Simulation summary

| compound | space group | system | functional | remark | enthalpy difference with respect to the P4/nmm structure [meV per atom] |
|---|---|---|---|---|---|
| Al2Au2Ba | C2/m | at 0.5 GPa | DFT (LDA) | doubtful: it includes the strain energy of another functional's geometry | 77.42 |